| crystal | symmetry | case | functional | magnetic moment [Bohr magnetons per atom] |
|---|---|---|---|---|
| Mn3S2Se | I-4m2 | spins ferromagnetic | LAK | 2.5 |